DFT results

Within r²SCAN, tetragonal intermetallic Os₂Al₃ (I4/mmm) is found to have a bulk modulus of 220 GPa.
MgGe(PO4)2 (C2/m) was studied in r²SCAN, where its bulk modulus equals 101 GPa.
the monoclinic Lu₆Te₂S(102) surface (P2₁/c) was studied in r²SCAN, where its E_surf equals 1.01 J m⁻².
Within r2SCAN+rVV10, hexagonal SrGaGe (strontium gallium germanide) (P6₃/mmc) is found to have an atomic volume of 24.5 Å^3/atom.
Within r²SCAN, hexagonal Ba₃(BO₃)P (P6₃/mmc) is found to have a lattice thermal conductivity along the a axis at 300 K from the Boltzmann transport equation with r2SCAN of 1.84 W/m-K, a lattice thermal cond. κ_latt ∥ b (T = 300 K, r2SCAN, Boltzmann eq.) of 1.84 W/m-K, a lattice thermal conductivity κ_L in the c direction at 300 K from the phonon BTE with the r2SCAN functional of 1.53 W/m-K, a cutoff MFP giving half of the total lattice thermal conductivity at 300 K by the BTE with the r2SCAN meta-GGA of 32.8 nm, a directionally averaged lattice thermal conductivity κ_l at 300 K for a monoisotopic composition (Peierls–Boltzmann equation, r2SCAN) of 1.78 W/m-K and a 4-phonon to total scattering rate ratio for heat-carrying modes (phonon BTE, r2SCAN, 300 K) of 9.5 %.
orthorhombic TlCuHfSe₃ (thallium copper hafnium selenide) (Cmcm) was studied in HSE06, where its calculated E_g^dir equals 1.27 eV and its calculated E_g (with SOC) equals 1.18 eV.
rock-salt TaC (Fm-3m) was studied in the Boltzmann equation for a metal (on r2SCAN's electron-phonon coupling, with PBEsol's spin-orbit correction), where its electron λ_mfp (300 K, r2SCAN, any SOC correction applied) equals 3.6 nm, its intrinsic (phonon-limited) resistivity ρ_e-ph at T = 300 K (r²SCAN plus SOC correction, if any) equals 19.99 μΩ-cm, its r2SCAN resistivity of a square wire of width 8 nm at 300 K, including any spin-orbit correction equals 24.6 μΩ-cm, its Drude transport lifetime τ_tr at T = 300 K equals 3.47 fs, its ratio of worst-direction to best-direction resistivity in r2SCAN, after any SOC correction equals 1.00 and its phonon-limited resistivity at 300 K along the most conductive direction (r2SCAN, with any spin-orbit correction) equals 19.99 μΩ-cm.
Within HSE06, monoclinic Al₂Te₄O₁₁ (Pc) is found to have a net magnetic moment μ of 0.00 Bohr magnetons per atom.
Within r²SCAN, Er2Ni2Cd (P4/mbm) is found to have a mass per unit volume of 9.87 g/cc, an energy above the lowest-energy combination of other phases of 21 meV per atom and a total density of states (TDOS) at E_F of 0.67 per eV per atom.
Within r²SCAN, CuScAs2O7 (C2) is found to have a static ε_r of 13.0.
Within r²SCAN, the rhombohedral PbGeO₃(0001) surface (R-3) is found to have an E_surf of 0.36 J m⁻².
Li2SnS3 (Cc) was studied in r²SCAN, where its bulk modulus equals 33 GPa.